At the HSE06 level, rhombohedral Ir6 Nb7 in R$\bar{3}$m, no. 166 shows a calculated VBM–CBM gap of 0.0 eV.
At the LDA level, the (100) surface of orthorhombic CaVO3 in Pnma (10.6 Å film) (remark: doubtful) shows a workfunction of 3.9 eV.
At the HSE06 level, the (1 0 0) surface plane of orthorhombic Ni1 Rb2 Sb2 in Cmcm, no. 63 (t$_{film}$ = 14.7 Å) shows an ionization potential of 3.3 eV.
According to HISS, a freestanding sheet of HfTe$_{5}$ (hafnium pentatelluride) (remark: doubtful) has an E$_{vac}$ − E$_{CBM}$ of 4.3 eV.
At the HSE06 level, a film, in (100) orientation, of Pd1 Ta8 (thickness: approx. 10 Å) shows a mean density of states in a window of roughly ±0.2 eV centred on E$_{F}$ of 0.713 states/eV per atom.
According to PET-OMat-S+D3(BJ) (machine-learned potential), a substitutional P impurity at the Se site (next to 1 Mg and 3 Zn) in trigonal Mg1 Se2 Zn1 in P3m1, no. 156 (1/18 substitution) has a substitution energy E$_{sub}$ of 1.6 eV.
According to r²SCAN, a substitutional Ru impurity at the Sc site in wolframite-type scandium tantalate in P2/c, no. 13 (1/4 substitution) (remark: doubtful) has a calculated largest gap near E$_{F}$ of 1.100 eV.
At the PBEsol level, the (0 1 0) surface plane of orthorhombic Al2 Si2 Sr3 in Immm, no. 71 (t$_{film}$ = 7.1 Å) shows a workfunction of 3.3 eV.